Relaxed structures from a DFT study of these cases:
- an O vacancy with added Cl near the interface of SiO2 on Si3N4
- an O vacancy near the interface of SiO2 on Si3N4

They can include metastable forms and reference structures, such as a clean host or a free molecule. Learned potentials proposed many of the starting structures, and made any amorphous part.

A periodic cell (ClH11N81O74Si97, net moment 1 μB), relaxed in r2SCAN:
264
Lattice="11.3 0 0 0 11.3 0 0.0291 0.0511 25.4063" pbc="T T T"
O 6.298 10.151 0.134
Si 6.865 8.63 0.237
N 1.791 6.474 0.334
Si 3.207 9.739 0.305
O 10.502 10.592 0.313
O 9.008 5.893 0.355
N 10.713 7.869 0.419
Si 9.628 2.259 0.679
O 4.991 5.931 0.784
N 4.181 8.373 0.809
O 11.08 2.953 0.931
N 1.669 9.272 0.872
Si 1.15 2.02 1.046
Si 6.125 4.809 1.072
N 3.772 11.155 1.085
N 8.299 3.104 1.282
Si 3.478 3.834 1.314
Si 5.505 10.92 1.278
Si 10.009 6.617 1.401
N 6.264 1.048 1.612
O 2.556 2.542 1.656
N 5.088 3.521 1.715
N 9.26 0.873 1.818
N 6.626 7.971 1.824
Si 10.619 11.129 1.876
N 11.206 5.51 1.994
Si 1.528 6.135 1.957
Si 7.773 1.602 2.07
N 0.676 0.886 2.209
N 2.719 4.966 2.332
N 7.11 5.291 2.422
Si 5.027 8.421 2.37
Si 1.301 9.194 2.571
Si 5.517 2.166 2.72
Si 8.037 3.901 2.795
N 10.978 9.773 2.849
N 5.203 10.061 2.796
Si 7.395 6.932 2.947
N 9.152 7.11 2.894
H 10.265 9.057 2.943
Si 3.754 11.025 2.881
N 1.478 7.544 3.071
N 7.075 2.555 3.408
Si 10.983 4.615 3.445
H 3.626 6.888 3.469
N 2.381 10.185 3.506
N 4.304 1.272 3.628
N 0.883 3.426 3.736
N 9.494 3.846 3.728
N 4.406 7.488 3.687
Si 0.71 1.695 3.825
Si 2.388 4.244 3.847
H 9.721 1.85 4.082
N 10.467 1.278 4.445
Si 9.661 6.718 4.532
N 11.165 5.994 4.636
N 6.831 7.379 4.581
N 2.421 5.668 4.733
Si 1.346 6.919 4.722
N 1.958 1.139 4.903
N 3.439 3.523 4.991
Si 3.525 1.86 5.106
N 8.444 5.548 5.115
Si 1.894 10.712 5.095
H 7.415 2.456 5.205
Si 5.247 7.207 5.157
Si 9.037 4.013 5.45
N 0.33 10.398 5.671
Si 10.288 0.303 5.778
Si 7.791 6.839 5.925
N 9.273 7.773 5.851
N 8.07 2.703 5.958
Si 3.314 4.985 5.962
N 4.874 5.663 6.024
N 1.856 7.697 6.213
N 3.08 10.139 6.231
N 8.927 10.673 6.272
H 10.874 4.976 6.355
H 5.561 10.672 6.411
N 10.191 4.284 6.643
N 5.07 8.273 6.556
N 4.181 1.529 6.684
Si 3.359 8.52 6.795
Si 9.302 9.075 6.901
Si 4.289 11.125 6.964
N 10.746 0.849 7.31
N 2.29 5.165 7.377
Si 5.796 5.268 7.44
N 7.011 6.55 7.404
Si 0.362 10.63 7.378
Si 7.476 2.486 7.55
N 6.069 3.54 7.654
Si 1.834 6.789 7.744
Si 7.991 10.895 7.746
N 7.704 9.158 7.753
N 6.805 0.866 7.915
Si 6.335 8.133 7.857
N 10.771 9.277 7.962
N 1.636 0.192 8.15
Si 4.684 2.541 8.09
Si 10.27 3.787 8.238
N 0.604 3.149 8.268
N 3.17 7.692 8.327
Si 0.54 1.485 8.417
N 8.934 2.717 8.507
Si 1.972 4.056 8.637
N 4.225 10.835 8.695
N 3.279 3.078 8.887
N 4.906 5.542 8.86
N 0.597 6.943 8.954
Si 5.675 0.362 9.235
N 8.895 11.173 9.181
Si 0.247 8.596 9.319
Si 4.298 7.018 9.449
Si 2.603 10.961 9.438
N 5.623 8.145 9.469
Si 9.41 1.473 9.596
N 10.243 4.842 9.589
H 5.281 4.985 9.62
N 5.108 1.847 9.715
N 1.703 9.549 9.9
N 11.092 1.283 9.982
H 9.381 4.84 10.116
N 1.73 4.817 10.177
Si 0.266 5.723 10.213
N 6.488 10.64 10.292
Si 3.577 2.286 10.424
N 2.407 0.986 10.66
Si 8.074 11.168 10.67
Si 5.887 9.138 10.843
N 10.91 8.66 10.907
N 8.43 1.574 10.989
N 3.859 6.517 11.047
H 8.816 7.006 11
Si 0.66 0.878 11.391
Si 2.95 5.017 11.367
Si 1.175 9.219 11.491
N 3.701 3.466 11.717
N 11.178 6.226 11.85
Si 9.972 7.503 11.76
O 7.061 8.733 11.928
N 4.476 9.215 11.916
N 8.781 10.733 12.202
Si 3.754 7.672 12.329
N 0.88 10.688 12.3
N 2.026 8.016 12.428
Si 9.117 1.157 12.477
N 10.786 1.647 12.601
O 2.249 5.402 12.798
O 5.578 4.794 12.912
Si 1.16 6.595 12.948
Si 7.53 9.913 13
N 6.22 11.074 13.025
Si 4.585 3.525 13.253
N 9.569 8.109 13.305
Si 4.727 10.292 13.284
H 10.144 8.94 13.539
Cl 3.352 0.456 13.561
O 5.623 2.342 13.572
O 8.168 1.59 13.734
N 4.637 7.091 13.76
Si 5.97 5.983 13.928
O 7.429 6.739 13.935
Si 6.61 1.156 13.969
Si 0.45 10.442 13.953
O 1.301 2.971 14.124
Si 0.053 1.964 14.165
O 0.836 6.841 14.534
Si 8.411 7.912 14.541
O 3.658 3.671 14.63
O 1.431 9.422 14.727
N 7.6 9.431 14.661
O 0.549 0.527 14.753
N 4.864 9.592 14.869
Si 4.506 7.97 15.238
O 10.316 2.501 15.272
O 6.116 5.17 15.335
Si 2.28 3.227 15.403
O 6.433 0.543 15.477
Si 1.493 7.997 15.486
Si 6.315 10.203 15.626
O 3.039 7.695 15.834
O 9.152 7.745 15.966
O 2.397 1.802 16.22
O 5.62 7.436 16.323
O 1.514 4.298 16.423
Si 6.298 5.993 16.713
Si 10.254 2.091 16.84
O 10.495 5.744 16.826
O 0.801 8.168 16.929
O 8.745 1.638 17.118
Si 9.304 6.756 17.234
O 6.156 9.957 17.231
O 0.044 0.989 17.28
O 7.809 6.095 17.301
Si 1.651 0.871 17.371
Si 0.244 4.662 17.424
O 1.916 10.55 17.491
O 10.625 3.376 17.725
O 5.447 5.18 17.779
Si 1.189 9.223 18.118
O 4.653 2.818 18.346
Si 7.962 1.813 18.513
O 7.251 3.27 18.581
Si 5.827 10.783 18.595
O 4.371 0.178 18.719
O 6.834 0.712 18.657
O 2.241 1.567 18.718
Si 5.776 3.928 18.733
O 9.655 7.465 18.666
O 11.057 9.678 18.731
O 0.686 5.189 18.878
Si 3.81 1.654 19.102
O 2.079 8.401 19.221
Si 9.953 8.813 19.543
O 9.042 1.492 19.666
O 8.533 9.547 19.755
O 6.014 9.862 19.921
O 5.719 4.602 20.193
O 3.831 6.558 20.218
Si 0.757 4.991 20.486
Si 2.507 7.472 20.5
O 3.923 2.112 20.649
O 1.843 3.811 20.702
Si 7.353 9.845 20.841
O 1.322 6.446 20.977
Si 4.827 5.604 21.096
O 10.582 8.725 21.05
Si 8.967 0.992 21.203
O 10.658 4.549 21.246
Si 3.129 3.236 21.497
O 7.661 11.331 21.465
O 10.233 0.056 21.57
O 2.9 8.464 21.731
O 8.959 2.412 21.989
O 3.976 4.537 21.981
O 5.791 6.524 21.985
O 7.247 8.719 22.003
Si 10.826 9.953 22.116
O 1.107 10.258 22.342
Si 10.038 3.557 22.42
O 2.646 2.443 22.795
Si 6.803 7.409 22.873
O 11.274 2.681 22.966
Si 2.182 9.216 22.958
O 8.094 6.505 23.275
O 10.117 9.473 23.484
Si 1.392 2.929 23.661
O 9.322 4.334 23.656
O 1.44 4.611 23.735
O 1.267 8.154 23.783
O 3.667 6.55 23.993
O 3.208 9.844 24.059
Si 8.332 5.367 24.42
N 6.102 7.793 24.388
Si 2.53 5.503 24.564
H 9.534 1.827 24.713
O 1.483 1.872 24.89
O 6.917 4.774 25.005
Si 4.692 7.173 25.125
Si 9.956 9.273 25.076
O 3.351 4.241 25.172
O 8.437 8.888 25.345
Si 1.069 7.994 25.375

A periodic cell (ClH11N81O74Si97, net moment 1 μB), relaxed in r2SCAN:
264
Lattice="11.3 0 0 0 11.3 0 0.0291 0.0511 25.4063" pbc="T T T"
O 6.307 10.149 0.128
Si 6.874 8.628 0.232
N 1.8 6.473 0.329
Si 3.216 9.739 0.299
O 10.511 10.593 0.315
O 9.015 5.895 0.359
N 10.722 7.87 0.418
Si 9.639 2.258 0.678
O 5 5.93 0.781
N 4.191 8.371 0.803
O 11.093 2.952 0.926
N 1.679 9.271 0.868
Si 1.162 2.019 1.046
Si 6.134 4.809 1.073
N 3.783 11.154 1.08
N 8.31 3.104 1.281
Si 3.488 3.834 1.313
Si 5.516 10.919 1.274
Si 10.019 6.619 1.402
N 6.276 1.046 1.609
O 2.567 2.541 1.659
N 5.099 3.52 1.714
N 9.272 0.874 1.82
N 6.636 7.969 1.821
Si 10.63 11.13 1.877
N 11.217 5.511 1.992
Si 1.539 6.135 1.953
Si 7.784 1.602 2.069
N 0.687 0.886 2.209
N 2.73 4.967 2.328
N 7.119 5.29 2.423
Si 5.037 8.42 2.366
Si 1.312 9.194 2.567
Si 5.528 2.165 2.718
Si 8.047 3.9 2.794
N 10.99 9.773 2.848
N 5.214 10.06 2.791
Si 7.405 6.932 2.947
N 9.162 7.109 2.896
H 10.276 9.057 2.943
Si 3.765 11.025 2.877
N 1.491 7.544 3.066
N 7.086 2.555 3.407
Si 10.994 4.618 3.444
H 3.637 6.889 3.47
N 2.393 10.186 3.502
N 4.317 1.271 3.626
N 0.894 3.429 3.734
N 9.504 3.85 3.726
N 4.419 7.488 3.686
Si 0.722 1.698 3.824
Si 2.4 4.246 3.844
H 9.731 1.847 4.08
N 10.48 1.281 4.446
Si 9.672 6.719 4.536
N 11.177 5.997 4.634
N 6.843 7.377 4.582
N 2.434 5.67 4.729
Si 1.359 6.921 4.717
N 1.971 1.142 4.901
N 3.453 3.525 4.986
Si 3.539 1.862 5.104
N 8.459 5.549 5.125
Si 1.908 10.714 5.091
H 7.424 2.459 5.209
Si 5.259 7.209 5.158
Si 9.052 4.011 5.45
N 0.343 10.398 5.666
Si 10.304 0.306 5.779
Si 7.802 6.84 5.928
N 9.282 7.777 5.85
N 8.082 2.704 5.96
Si 3.326 4.986 5.959
N 4.884 5.667 6.031
N 1.869 7.7 6.206
N 3.096 10.143 6.223
H 10.902 4.96 6.345
N 8.94 10.678 6.27
H 5.576 10.678 6.407
N 10.218 4.268 6.633
N 5.083 8.278 6.554
N 4.196 1.533 6.681
Si 3.371 8.525 6.789
Si 9.312 9.08 6.898
Si 4.305 11.128 6.962
N 10.766 0.848 7.311
N 2.301 5.167 7.372
N 7.019 6.558 7.409
Si 0.377 10.626 7.374
Si 5.805 5.277 7.45
Si 7.494 2.491 7.554
N 6.087 3.549 7.66
Si 1.847 6.792 7.737
Si 8.005 10.901 7.744
N 7.714 9.165 7.75
N 6.82 0.871 7.913
Si 6.345 8.143 7.858
N 10.78 9.277 7.956
N 1.655 0.179 8.146
Si 4.703 2.545 8.088
Si 10.291 3.78 8.231
N 0.626 3.142 8.272
N 3.181 7.698 8.32
Si 0.565 1.476 8.419
N 8.956 2.713 8.506
Si 1.99 4.058 8.634
N 4.243 10.835 8.692
N 3.301 3.088 8.884
N 4.917 5.558 8.874
N 0.607 6.943 8.943
Si 5.692 0.367 9.232
N 8.908 11.173 9.179
Si 0.255 8.594 9.311
Si 2.619 10.951 9.439
Si 4.304 7.038 9.453
N 5.629 8.163 9.474
Si 9.437 1.467 9.594
N 10.256 4.846 9.575
H 5.298 5.004 9.635
N 5.127 1.852 9.711
N 1.711 9.535 9.9
N 11.118 1.264 9.982
H 9.415 4.797 10.131
N 1.75 4.825 10.171
Si 0.279 5.725 10.2
N 6.505 10.652 10.295
Si 3.599 2.295 10.42
N 2.429 0.992 10.644
Si 8.096 11.174 10.673
Si 5.888 9.16 10.846
N 10.903 8.662 10.897
N 8.472 1.574 10.996
H 8.8 7.017 11.03
N 3.845 6.563 11.053
Si 0.692 0.861 11.393
Si 2.973 5.032 11.359
Si 1.157 9.213 11.491
N 3.735 3.483 11.711
N 11.184 6.227 11.831
Si 9.973 7.506 11.766
O 7.046 8.753 11.949
N 4.461 9.267 11.916
N 8.809 10.725 12.197
Si 3.726 7.718 12.337
N 0.948 10.674 12.31
Si 9.171 1.143 12.476
N 1.995 8.03 12.488
N 10.839 1.618 12.6
O 2.264 5.394 12.787
O 5.537 4.87 12.932
Si 1.151 6.558 12.954
Si 7.549 9.937 13.003
N 6.255 11.123 13.021
Si 4.603 3.556 13.268
N 9.589 8.097 13.322
Si 4.753 10.357 13.265
Cl 3.492 0.691 13.438
O 5.724 2.441 13.593
O 8.229 1.591 13.733
H 10.307 8.735 13.665
N 4.591 7.163 13.776
Si 5.923 6.06 13.947
O 7.391 6.79 13.948
Si 6.664 1.206 13.966
Si 1.332 10.494 13.986
O 1.307 2.966 14.135
Si 0.117 1.883 14.166
O 0.79 6.683 14.543
Si 8.413 7.928 14.544
O 3.662 3.664 14.644
O 0.691 0.473 14.728
O 0.563 9.237 14.715
N 7.609 9.455 14.665
N 4.863 9.69 14.858
Si 4.394 8.086 15.217
O 10.351 2.369 15.268
Si 2.272 3.231 15.419
O 6.042 5.27 15.363
O 6.468 0.59 15.473
Si 1.241 7.959 15.458
O 2.845 8.015 15.616
Si 6.337 10.252 15.615
O 9.162 7.734 15.963
O 2.392 1.806 16.247
O 1.483 4.306 16.424
O 5.379 7.486 16.391
Si 6.164 6.082 16.75
Si 10.264 2.011 16.84
O 10.367 5.672 16.868
O 0.779 8.025 17
O 8.744 1.596 17.124
O 6.192 9.979 17.216
O 0.041 0.902 17.285
O 7.678 6.237 17.329
Si 9.23 6.761 17.253
Si 1.649 0.815 17.36
Si 0.194 4.636 17.424
O 1.912 10.478 17.421
O 10.647 3.301 17.712
O 5.368 5.185 17.793
Si 1.196 9.161 18.107
O 4.63 2.799 18.339
Si 7.951 1.823 18.506
O 7.231 3.28 18.516
Si 5.839 10.78 18.59
O 4.372 0.15 18.699
O 6.818 0.73 18.682
O 2.23 1.485 18.725
Si 5.749 3.919 18.713
O 9.623 7.461 18.678
O 11.079 9.646 18.731
O 0.639 5.171 18.874
Si 3.8 1.62 19.094
O 2.113 8.387 19.22
Si 9.954 8.808 19.544
O 9.021 1.526 19.676
O 8.547 9.568 19.751
O 6.026 9.85 19.909
O 5.728 4.575 20.185
O 3.85 6.544 20.224
Si 0.753 4.977 20.478
Si 2.524 7.455 20.501
O 3.914 2.085 20.639
O 1.848 3.8 20.68
Si 7.361 9.842 20.837
O 1.332 6.43 20.961
Si 4.843 5.58 21.094
O 10.577 8.72 21.054
Si 8.962 0.994 21.204
O 10.663 4.537 21.255
Si 3.128 3.219 21.483
O 7.661 11.326 21.469
O 10.235 0.056 21.554
O 2.906 8.45 21.733
O 8.961 2.405 22.009
O 3.984 4.513 21.971
O 5.811 6.495 21.986
O 7.253 8.706 21.989
Si 10.829 9.956 22.11
O 1.112 10.253 22.331
Si 10.043 3.548 22.431
O 2.643 2.432 22.783
Si 6.814 7.398 22.868
O 11.279 2.672 22.976
Si 2.186 9.212 22.953
O 8.11 6.504 23.277
O 10.124 9.483 23.483
Si 1.401 2.923 23.661
O 9.333 4.331 23.667
O 1.452 4.606 23.73
O 1.269 8.154 23.78
O 3.676 6.545 23.988
O 3.212 9.842 24.053
Si 8.342 5.366 24.424
N 6.111 7.789 24.382
Si 2.539 5.499 24.56
H 9.543 1.823 24.714
O 1.502 1.87 24.891
O 6.926 4.775 25.006
Si 4.701 7.17 25.121
Si 9.964 9.275 25.074
O 3.36 4.238 25.17
O 8.446 8.887 25.341
Si 1.077 7.993 25.372

A periodic cell (ClH11N81O74Si97, charge -1), relaxed in r2SCAN:
264
Lattice="11.3 0 0 0 11.3 0 0.0291 0.0511 25.4063" pbc="T T T"
O 6.303 10.145 0.127
Si 6.874 8.625 0.233
N 1.792 6.466 0.329
Si 3.215 9.728 0.293
O 10.508 10.594 0.308
O 8.998 5.905 0.368
N 10.717 7.866 0.418
Si 9.631 2.257 0.676
O 4.999 5.926 0.782
N 4.189 8.365 0.803
O 11.088 2.947 0.913
N 1.675 9.267 0.859
Si 1.158 2.016 1.044
Si 6.13 4.803 1.079
N 3.778 11.148 1.07
N 8.309 3.106 1.289
Si 3.482 3.831 1.316
Si 5.511 10.918 1.271
Si 10.01 6.622 1.41
N 6.271 1.046 1.605
O 2.561 2.539 1.661
N 5.092 3.517 1.716
N 9.262 0.87 1.811
N 6.632 7.968 1.821
Si 10.621 11.13 1.873
N 11.205 5.509 1.994
Si 1.528 6.133 1.953
Si 7.778 1.602 2.071
N 0.677 0.886 2.204
N 2.719 4.964 2.323
N 7.111 5.287 2.429
Si 5.033 8.418 2.367
Si 1.305 9.193 2.56
Si 5.521 2.161 2.718
Si 8.04 3.899 2.805
N 10.982 9.77 2.836
N 5.207 10.06 2.787
N 9.152 7.111 2.899
H 10.268 9.057 2.945
Si 3.756 11.023 2.872
Si 7.396 6.931 2.953
N 1.477 7.544 3.061
N 7.078 2.55 3.408
Si 10.981 4.622 3.454
H 3.622 6.897 3.47
N 2.381 10.188 3.491
N 4.306 1.269 3.616
N 0.881 3.43 3.73
N 9.493 3.853 3.739
N 4.41 7.489 3.682
Si 0.708 1.699 3.823
Si 2.388 4.248 3.842
H 9.728 1.883 4.099
N 10.463 1.282 4.436
Si 9.658 6.722 4.543
N 11.164 6 4.636
N 6.827 7.379 4.579
N 2.424 5.675 4.719
Si 1.346 6.924 4.718
N 1.962 1.144 4.887
N 3.441 3.529 4.978
Si 3.527 1.865 5.096
N 8.443 5.555 5.128
Si 1.893 10.716 5.086
H 7.419 2.455 5.228
Si 5.243 7.213 5.163
Si 9.038 4.02 5.468
N 0.324 10.406 5.648
Si 10.283 0.315 5.778
N 9.264 7.785 5.844
Si 7.784 6.85 5.932
N 8.082 2.703 5.971
Si 3.31 4.991 5.958
N 4.869 5.67 6.027
N 1.849 7.708 6.198
N 3.089 10.142 6.202
N 8.918 10.688 6.266
H 10.871 4.983 6.39
H 5.571 10.685 6.361
N 5.067 8.285 6.549
N 4.194 1.536 6.659
N 10.19 4.283 6.66
Si 3.355 8.527 6.788
Si 9.288 9.09 6.893
Si 4.305 11.128 6.935
N 10.748 0.851 7.306
N 2.268 5.168 7.353
N 7.001 6.568 7.408
Si 0.358 10.628 7.36
Si 5.793 5.282 7.452
Si 7.487 2.488 7.568
N 6.082 3.555 7.646
Si 1.823 6.794 7.733
N 7.692 9.17 7.739
Si 7.988 10.904 7.753
N 6.803 0.872 7.902
Si 6.322 8.154 7.873
N 10.751 9.283 7.935
N 1.645 0.18 8.106
Si 4.691 2.555 8.07
N 0.606 3.138 8.281
Si 10.271 3.771 8.257
N 3.166 7.686 8.306
Si 0.555 1.47 8.423
N 8.944 2.694 8.53
Si 1.97 4.066 8.628
N 4.235 10.835 8.657
N 3.291 3.106 8.851
N 4.906 5.567 8.869
N 0.57 6.944 8.92
Si 5.669 0.372 9.222
N 8.871 11.164 9.198
Si 0.229 8.601 9.291
Si 2.608 10.948 9.402
Si 4.292 7.047 9.457
N 5.596 8.191 9.472
Si 9.431 1.442 9.627
N 10.233 4.848 9.587
H 5.262 5 9.632
N 5.113 1.864 9.678
N 1.695 9.522 9.832
N 11.115 1.23 9.979
H 9.417 4.765 10.176
N 1.739 4.851 10.152
Si 0.257 5.736 10.2
N 6.455 10.671 10.306
Si 3.589 2.312 10.397
N 2.418 1.006 10.569
Si 8.047 11.166 10.697
N 10.9 8.681 10.882
Si 5.781 9.2 10.877
N 8.495 1.549 11.037
N 3.849 6.57 11.05
H 8.771 7.081 11.074
Si 2.972 5.052 11.345
Si 0.711 0.806 11.381
Si 1.185 9.188 11.445
N 3.756 3.524 11.657
N 11.154 6.236 11.825
Si 9.97 7.547 11.785
N 4.349 9.306 11.891
O 6.915 8.753 11.979
N 8.656 10.682 12.235
Si 3.723 7.741 12.331
N 1.089 10.644 12.255
N 1.981 7.983 12.427
Si 9.149 1.066 12.533
N 10.858 1.464 12.628
O 2.234 5.376 12.766
O 5.497 4.905 12.908
Si 1.135 6.552 12.942
Si 7.316 9.975 13.027
N 6.009 11.117 13.11
Cl 3.525 1.156 13.283
Si 4.598 3.552 13.262
N 9.643 8.127 13.357
Si 4.322 10.395 13.412
O 5.819 2.567 13.683
H 10.318 8.832 13.651
O 8.171 1.507 13.756
N 4.627 7.213 13.774
Si 1.808 10.457 13.84
Si 5.941 6.081 13.915
O 7.425 6.802 13.911
Si 6.577 1.191 13.997
Si 0.238 1.695 14.165
O 1.211 2.988 14.207
O 0.807 6.7 14.537
Si 8.404 7.978 14.524
O 1.087 0.407 14.649
O 3.629 3.746 14.626
O 0.989 9.275 14.662
N 7.53 9.458 14.663
N 4.781 9.72 15.007
O 10.352 1.976 15.213
O 6.093 5.274 15.326
Si 4.439 8.073 15.267
Si 2.265 3.274 15.412
O 6.425 0.609 15.531
Si 1.363 7.936 15.456
Si 6.291 10.268 15.645
O 2.939 7.78 15.76
O 9.124 7.793 15.969
O 2.425 1.88 16.295
O 1.512 4.366 16.428
O 5.495 7.485 16.392
Si 6.233 6.061 16.721
Si 10.275 1.897 16.806
O 10.414 5.739 16.841
O 0.769 8.092 16.954
O 8.769 1.494 17.173
Si 9.255 6.797 17.23
O 0.101 0.885 17.348
O 7.739 6.189 17.33
O 6.257 9.994 17.265
Si 1.71 0.833 17.368
Si 0.183 4.636 17.364
O 1.981 10.496 17.439
O 10.596 3.305 17.499
O 5.428 5.16 17.762
Si 1.22 9.188 18.078
O 4.684 2.788 18.36
Si 7.986 1.803 18.539
O 7.286 3.27 18.525
Si 5.877 10.778 18.626
O 4.407 0.143 18.737
Si 5.803 3.915 18.703
O 9.643 7.491 18.667
O 11.114 9.672 18.738
O 6.841 0.737 18.788
O 2.278 1.487 18.75
O 0.569 5.068 18.87
Si 3.846 1.618 19.113
O 2.119 8.376 19.192
Si 9.985 8.828 19.535
O 9.062 1.544 19.717
O 8.581 9.59 19.773
O 6.05 9.839 19.948
O 5.762 4.59 20.172
O 3.856 6.538 20.2
Si 0.741 4.945 20.466
Si 2.52 7.441 20.465
O 3.948 2.092 20.66
O 1.85 3.785 20.695
O 1.326 6.408 20.907
Si 7.391 9.841 20.858
O 10.606 8.726 21.05
Si 4.858 5.586 21.07
Si 8.982 0.994 21.235
O 10.663 4.525 21.278
Si 3.145 3.222 21.485
O 7.69 11.32 21.508
O 10.26 0.064 21.585
O 2.892 8.421 21.717
O 3.999 4.524 21.955
O 5.808 6.512 21.974
O 7.29 8.7 22.01
O 8.962 2.397 22.056
Si 10.847 9.953 22.114
O 1.129 10.248 22.345
Si 10.05 3.541 22.456
O 2.667 2.443 22.795
Si 6.82 7.393 22.867
Si 2.192 9.186 22.945
O 11.29 2.663 22.988
O 8.104 6.481 23.276
O 10.136 9.469 23.482
Si 1.415 2.922 23.663
O 9.35 4.327 23.697
O 1.454 4.605 23.73
O 1.269 8.134 23.775
O 3.677 6.542 23.992
O 3.223 9.812 24.046
Si 8.34 5.358 24.435
N 6.115 7.782 24.383
Si 2.539 5.498 24.563
H 9.524 1.824 24.712
O 1.514 1.866 24.893
O 6.923 4.763 25.012
Si 4.704 7.166 25.122
Si 9.964 9.273 25.072
O 3.359 4.235 25.171
O 8.444 8.891 25.338
Si 1.072 7.986 25.368
